DFT results

| compound | symmetry | system | functional | remark | result |
|---|---|---|---|---|---|
| AlNi | Pm-3m | Fe in solid solution, rich limits set by the pure elements or spontaneous vacancies, ignoring other compounds | DFT-r2SCAN | this method missed its lab check; this route is in doubt | activation energy for Ni-vacancy-mediated diffusion at equilibrium under Ni-rich conditions, referenced to the most stable site 4.72 eV; equilibrium activation energy for diffusion by the Ni vacancy mechanism, relative to its most stable site (Al-rich limit) 2.82 eV |
| NiSi | Pnma | Co in solid solution, rich limits set by the pure elements or spontaneous vacancies, ignoring other compounds | PBEsol on r2SCAN geometries | the same calculation in r2SCAN missed its lab check | activation energy for Ni-vacancy-mediated diffusion at equilibrium under Ni-rich conditions, referenced to the most stable site 4.63 eV; equilibrium activation energy for diffusion by the Ni vacancy mechanism, relative to its most stable site (Si-rich limit) 3.45 eV |